First-principles data

Task: estimate the r2SCAN+D4 result for Sb2Te3 (R-3m, no. 166) (-1% biaxial strain in the (0001) plane).
Answer: computed band gap 0.39 eV
When unstrained Sb2Te3 (tetradymite, R-3m) is measured, the band gap is 0.3 eV (298 K).

Q: What does rev-vdW-DF2 give for Ge2SbAsS5 (P3m1, no. 156)?
A: The computed band gap is 0.50 eV.

Task: estimate the LDA result for MoCrN2 (P3m1, no. 156) (-3% uniaxial strain along [1-100], other dimensions held).
Answer: computed band gap 0.00 eV

Task: estimate the PBEsol result for HfSiC2 (P6_3mc, no. 186) (-0.75% biaxial strain in the (0001) plane).
Answer: computed band gap 0.88 eV

Task: estimate the GW (G0W0 from PBE) result for SnSiO4 (Pmmm, no. 47).
Answer: computed band gap 3.82 eV

Task: estimate the PBE+D3(BJ) result for PbSiP2 (R3m, no. 160) (at 2 GPa).
Answer: computed band gap 0.00 eV

Task: estimate the HSE06 result for β-Si3N4 (P63/m).
Answer: computed band gap 5.71 eV
When Si3N4 (c (cubic), Fd-3m) is measured, the band gap is 4.8 eV.

Task: estimate the PBEsol result for HfTiN2 (Pmmn).
Answer: computed band gap 0.00 eV

Task: estimate the PBE+D3(BJ) result for Al2SbP (R-3m, no. 166).
Answer: computed band gap 0.00 eV

Task: estimate the GW (G0W0 from PBE) result for WSeTe (P6_3mc, no. 186) (-1% uniaxial strain along [11-20]).
Answer: computed band gap 0.98 eV

Task: estimate the LDA result for Zn3Ti2Li3 (P4mm, no. 99) (on the lattice of Li3Mn2Zn3).
Answer: computed band gap 0.00 eV

Q: What does r2SCAN give for TiO2(B)?
A: The computed band gap is 3.09 eV.
Experimentally, it has a band gap of 3.0 eV (TiO2 (B), n-type).